DFT results

CoNiRuSi6 (Imm2) | GGA-PBEsol | mean distance from Ru to its 8 nearest neighbours: 2.421 Å